Within r2SCAN meta-GGA, PbPdYb (P-62m) is found to have a number of electrons in occupied 6s states per Pb atom of 1.4, a band center ε_6s − EF of occupied Pb states of -9.02 eV, a number of electrons in occupied 6p states per Pb atom of 2.6 and a band center ε_6p − EF of occupied Pb states of -2.61 eV.